DFT results

Calculations on the reaction SiIN(C(CH3)(NCH(CH3)2))(CH(CH3)2)* → iPr-amd* + SiI* on Co/Si-terminated CoSi2(110) (iPr-amd: N,N'-diisopropylacetamidinate) with harmonic transition-state theory on RPBE//rev-vdW-DF2 (remark: no saddle, as the path falls straight to the products) yield a log10 of the forward rate constant in s⁻¹ (200 °C) of 7.3, a log10 of the forward rate constant in s⁻¹ (300 °C) of 8.1, a log10 of the forward rate constant in s⁻¹ (400 °C) of 8.7 and a log10 of the backward rate constant in s⁻¹ (300 °C, per site at unit coverages) of -0.6.
With DFT (r2SCAN), we obtain for the metal with the most spin at an O vacancy holding one H (charge 0; with one electron trapped on metals) in amorphous In-Ga oxide (In:Ga = 1:1) (remark: not checked against measurements; a learned potential made the glass; this method's Ga and In couplings were 30 to 70% too small in two measured radicals; the isotropic part lacks core polarization; such forms are almost never the stable ones; most sites may ionize in a larger cell) an isotropic ⁶⁹Ga hyperfine coupling (mean over 5 sites where that is Ga) of 2360 MHz, an isotropic ⁶⁹Ga hyperfine coupling (lowest of 5 sites where that is Ga) of 1492 MHz, an isotropic ⁶⁹Ga hyperfine coupling (highest of 5 sites where that is Ga) of 3490 MHz and a scatter (1σ) of the isotropic ⁶⁹Ga hyperfine coupling (over 5 sites where that is Ga) of 784 MHz.